First-principles data

Calculations on an S atom (bonded to H and C, and to Zr of the surface; donating an H bond to O) of intact adsorbed MeSH on hydroxylated monoclinic ZrO$_{2}$ (-111) facet with 4.5 μ-OH groups per nm² (coverage 0.75 per nm²) with r2SCAN ΔSCF on r2SCAN+rVV10 geometries (remark: its lab check passed, but had no case like this; at best metastable, as a reacted form is lower) yield a S 2p3/2 BE (vs. E$_{vac}$ of the adsorbate-free surface, one-point calibration to experiment) of 168.53 eV.